First-principles data

According to N12, Sb4SeS2Te3 (Cm) (remark: doubtful: it includes the strain energy of another functional's geometry) has an energy of mixing ΔE<sub>mix</sub> (reference states: Sb<sub>4</sub>Se<sub>3</sub>Te<sub>3</sub> and Sb<sub>4</sub>S<sub>3</sub>Te<sub>3</sub>, both in space group R3m) of -2.106 meV per atom.